Computed values

formula; space group; system; method; remark; result
tetragonal GeO2; #87; -; r²SCAN; -; "a-axis length 9.753 Å; cell parameter along the c axis 2.864 Å"
tetragonal NbAlC; #129; (110) face, 11.1 Å thick layer; r²SCAN; -; surface energy per unit area 1.24 J m⁻²
SrCaSi; F-43m; (110) surface, 5.2 Å film; MS-PBEl; doubtful: it includes the strain energy of another functional's geometry; surface energy per unit area 0.56 J m⁻²
orthorhombic Mg2MnGaN4; #31; (110) face, 8.5 Å thick layer; GGA-PBEsol; -; ionization potential 3.43 eV